PBE gives an yttrium substitutional on lutetium (Y_Lu) in trigonal lutetium trifluoride (P3̄m1) (1 in 9) a lattice parameter a of 3.885 Å, a lattice parameter c of 4.265 Å, a ⟨d⟩ from the doped site to its 8 NNs of 2.286 Å and a lattice volume change on a per-atom basis of 0.928 %.
PBE predicts that the (100) surface of monoclinic ordered TiSi₀.₅Ge₀.₅ (C2/m) (8.9 Å film) has a surface energy σ of 1.0 J/m^2.
LDA+SOC gives monoclinic Ta₂W₂Mo (Cm) a DOS near EF (about ±0.2 eV) of 0.506 states/eV per atom.
rSCAN gives InW (Pm-3m) (remark: doubtful: it includes the strain energy of another functional's geometry) a ΔH_mix from the Im3̄m end members W and In of 982.3 meV atom⁻¹.
PBEsol predicts that triclinic Hf₇ZrCN₇ (P1) has a DOS near EF (about ±0.4 eV) of 0.235 states/eV per atom.
PBEsol gives rhombohedral Li₂NbBiO₆ (R3̄) an E_form of -1.9 eV atom⁻¹.
r2SCAN predicts that the (110) surface of cubic zinc(II) oxide (F4̄3m) (11.3 Å film) has a theoretical bandgap of 1.5 eV. Measurements on bulk ZnO (zinc blende, F-43m) find a band gap of 3.27 eV.
PBE gives hexagonal HfMn₂ (P6₃/mmc) a net magnetization of 0.3 μB/atom.
PET-OMAD-S+D3(BJ) (machine-learned potential) predicts that monoclinic ordered BeBr₁.₅Cl₀.₅ (Cm) has a V/N of 24 Å^3/atom.
CHGNet 0.3.0 (machine-learned potential) predicts that the (110) surface of rock salt scandium monosulphide (Fm3̄m) (3.6 Å film) has a surface energy σ of 0.6 J/m^2.
GLLB-SC predicts that the (0001) surface of hexagonal diamond (carbon) (6.2 Å film, hydrogen-capped) has a theoretical bandgap of 5.9 eV. Measurements on bulk C (diamond, Fd-3m) find a band gap of 5.47 eV (300 K).
PBE gives the (111) surface of L12 Pt3Ni (Pm-3m) (9.0 Å film) (remark: not the ground state) a workfunction of 5.5 eV.